{"formula": "FeNaSe2", "sg": "Pna21", "xc": "r²SCAN+rVV10", "E_form [eV atom⁻¹]": -0.73}
{"formula": "barium nickel vanadate", "sg": "R-3", "xc": "GGA-PBE", "E_form [eV atom⁻¹]": -2.06}
{"formula": "LiNa4SbO5", "sg": "C2/m", "xc": "r²SCAN", "E_form [eV atom⁻¹]": -1.76}
{"formula": "Na2MgAlF7", "sg": "Imma", "xc": "r²SCAN", "E_form [eV atom⁻¹]": -3.58}
{"formula": "Mn4CuLi3O12", "sg": "Imm2", "xc": "r²SCAN", "E_form [eV atom⁻¹]": -1.62}
{"formula": "MnNaRb2O4", "sg": "P21/m", "xc": "GGA-PBE", "E_form [eV atom⁻¹]": -1.73}
{"formula": "Ni2Mn3Sb2", "sg": "P-4m2", "xc": "r²SCAN", "E_form [eV atom⁻¹]": -0.23}
{"formula": "CsCl-type OsHf", "case": "spin polarization neglected", "xc": "GGA-PBE", "E_form [eV atom⁻¹]": -0.66, "expt.": "OsHf (Pm-3m): formation enthalpy = -93.4 kJ/mol"}